Y2Pt4Al5 (space group Fmmm) by r²SCAN => energy of formation -1.10 eV per atom
BaKPSe₄ (space group Pnma, No. 62) by r2SCAN+rVV10 => energy of formation -1.21 eV per atom
VBr₂ (space group R-3m, No. 166) by r2SCAN+U+rVV10 => energy of formation -1.21 eV per atom [experimental value: VBr2 (P-3m1): formation enthalpy = -87.3 kcal/mol (298 K)]
CuB₂C₈N₈ (space group C2/m, No. 12) by r2SCAN+rVV10 => energy of formation 0.32 eV per atom
RhSnS4 (space group C2/m) by r2SCAN+rVV10 => energy of formation -0.45 eV per atom
Cu₉MgSb₂ (space group R-3m, No. 166) by r²SCAN => energy of formation 0.06 eV per atom
CdRhCsH₆ (space group P312, No. 149) by r²SCAN => energy of formation -0.23 eV per atom
CrAgS₂ (space group P6₃/mmc, No. 194) by r²SCAN => energy of formation -0.74 eV per atom
InRh₅Nb₄ (space group P4/mmm, No. 123) by r²SCAN => energy of formation -0.46 eV per atom
Ga₇Y₁₂Si (space group I4/mcm, No. 140) by r²SCAN => energy of formation -0.68 eV per atom
CuAg₆F₁₂ (space group R-3, No. 148) by r²SCAN => energy of formation -1.38 eV per atom
Sn₄SbSe₃ (space group I4/mmm, No. 139) by r2SCAN+rVV10 => energy of formation -0.30 eV per atom
GaIr₂LaGe (space group P4/nmm, No. 129) by r²SCAN => energy of formation -0.87 eV per atom
RuCoMg₂P₂ (space group Ibam, No. 72) by r²SCAN => energy of formation -0.58 eV per atom
SnZnAg₃ (space group P2₁/m, No. 11) by r²SCAN => energy of formation 0.04 eV per atom
FeWSi (space group Pnma, No. 62) by r²SCAN => energy of formation -0.17 eV per atom
BaZnSn (space group P4/nmm) by r²SCAN => energy of formation -0.60 eV per atom
PtNa₂Se₃ (space group C2/m, No. 12) by r²SCAN => energy of formation -0.83 eV per atom
La2Al7 (space group P-3m1) by r²SCAN => energy of formation -0.40 eV per atom
C₈H₁₂CdCl₂N₆O₆ (space group P-1, No. 2) by r2SCAN+rVV10 => energy of formation -0.48 eV per atom
Th₆PSe₃S₂ (space group C2/m, No. 12) by r2SCAN+rVV10 => energy of formation -1.88 eV per atom
Ho2Nb3Ge4 (space group Pnma) by r²SCAN => energy of formation -0.83 eV per atom
La₃TlS₆ (space group Cmc2₁, No. 36) by r2SCAN+rVV10 => energy of formation -1.95 eV per atom
IrFe (space group Cm, No. 8) by r²SCAN => energy of formation -0.09 eV per atom
Li₈SbS₆ (space group R-3, No. 148) by r²SCAN => energy of formation -1.21 eV per atom
Co6Ni5Ir (space group Cmmm) by r²SCAN => energy of formation 0.00 eV per atom
HfAgIn (space group Pmmn) by r²SCAN => energy of formation -0.13 eV per atom
Na2MnSnI6 (space group R3) by r2SCAN+U+rVV10 => energy of formation -0.95 eV per atom
C8H6BCl2N (space group P-1) by r2SCAN+rVV10 => energy of formation -0.08 eV per atom
SnInPtCa (space group C2/m, No. 12) by r²SCAN => energy of formation -0.81 eV per atom
In₂RuY₃ (space group Cmmm, No. 65) by r²SCAN => energy of formation -0.53 eV per atom
BiGdTe₃ (space group R3m, No. 160) by r2SCAN+rVV10 => energy of formation -0.93 eV per atom